Q: What does rev-vdW-DF2 give for H2O adsorbed on Ir(211)?
A: The d$_{min}$(O–Ir), adsorbate O to surface Ir is 2.25 Å and the O–H bond length in the adsorbate is 0.98 Å.